{"compound": "ZnO (zinc monoxide)", "system": "(0001)-plane biaxial strain: -0.5%", "method": "PET-MAD-S 1.6 (machine-learned potential)", "energy difference ΔE with respect to the unstrained lattice [meV per atom]": 0.413, "mean in-plane normal stress in the tension-positive convention [GPa]": -1.124}
{"compound": "RhCuAl₂", "space_group": "Fm-3m, #225", "method": "LDA", "remark": "without LO-TO splitting", "highest Γ-point phonon frequency [cm-1]": 318}